Computed values

Formula & Space group & Case & Theory & Remark & Result & observed \\
\hline
V3B2 & P4/mbm & - & DFT (PBEsol) & - & formation enthalpy -0.78 eV atom⁻¹ & formation enthalpy -303.76 kJ/mol (298 K) \\
BaNiO3 & P6_3mc & +2% biaxial strain in (0001), no Poisson relaxation & DFT (r2SCAN) & doubtful & E(ε) − E(0) 7.350 meV atom⁻¹; mean in-plane stress σ$_{∥}$ (positive = tensile) 4.231 GPa & - \\
hexagonal La$_{2}$PtPdP$_{2}$ & P-6m2, No. 187 & -2% (0001) biaxial strain & hybrid DFT (HSE06) & doubtful & E(ε) − E(0) 12.24 meV atom⁻¹ & - \\
rhombohedral BaGeO$_{3}$ & R-3, No. 148 & +1% (11-20) biaxial strain & DFT (r2SCAN) & - & E(ε) − E(0) 1.368 meV atom⁻¹; mean in-plane stress σ$_{∥}$ (positive = tensile) 1.529 GPa & - \\
monoclinic K$_{2}$S$_{2}$O$_{5}$ & P2$_{1}$/m, No. 11 & -2.25% biaxial strain in (001), no Poisson relaxation & hybrid DFT (HSE06) & - & calculated minimum direct band gap 5.012 eV; E(ε) − E(0) 3.799 meV atom⁻¹; mean in-plane stress σ$_{∥}$ (positive = tensile) -1.583 GPa & - \\
tetragonal Sc$_{3}$Rh$_{2}$Pt & P4/mmm, No. 123 & - & hybrid DFT (HSE06) & - & calculated bandgap energy 0.00 eV & - \\
tetragonal SrAu$_{2}$Ge$_{2}$ & I4/mmm, No. 139 & - & DFT (r2SCAN) & - & density of electronic states g(E) within roughly 0.2 eV on either side of the Fermi level 0.434 states/eV per atom; ħω_p (directional average) 6.227 eV; basal-plane Drude plasma energy ħω_p 7.014 eV; direction-averaged ρλ 11.83 10⁻¹⁶ Ω m²; in-plane ρ$_{0}$ × λ (⊥ c) 9.379 10⁻¹⁶ Ω m²; product of resistivity and electron mean free path along the c direction 24.84 10⁻¹⁶ Ω m² & - \\
tetragonal TaNi$_{2}$Si$_{2}$ & I4/mmm, No. 139 & - & PET-OMat-S (machine-learned potential) & - & bulk modulus B 198 GPa & - \\